Simulation summary

1. tetragonal Fe2Sc3Mg(101) (space group P4/mmm), 11.9 Å thick layer: PBEsol density of states within about 0.2 eV of the Fermi energy 0.853 states/eV per atom, DOS spin polarization near E_F -29.02 %, maximum local spin moment 2.348 Bohr magnetons